Computed values

1. Li2CoSnS4 (Pc), Fe substituting for Co, 1 in 4: r2SCAN0 calculated largest energy gap near the Fermi level 3.917 eV, calculated energy gap between occupied and unoccupied states 3.917 eV, net μ_spin per cell 13 μB, maximum atom-resolved spin moment 3.608 μB; vs measured: undoped Li2CoSnS4 (monoclinic, Pc): band gap 2.42 eV
2. Rb4SSe (R-3m), Cs substituting for Rb (10-fold site), 1 in 16: HSE06 hybrid DFT calculated largest energy gap near the Fermi level 2.739 eV, calculated energy gap between occupied and unoccupied states 2.739 eV
3. β-WSi2: revM06 calculated largest energy gap near the Fermi level 1.876 eV, calculated energy gap between occupied and unoccupied states 1.876 eV; vs measured: WSi2 (hexagonal, P6222): band gap 0.4 eV (film, from temperature dependence of resistivity, resistivity versus temperature)
4. HfNb3C2N2 (Cm), (010) surface, 4.6 Å film: PET-MAD-S 1.6 (machine-learned potential) E_surf 3.2 J/m2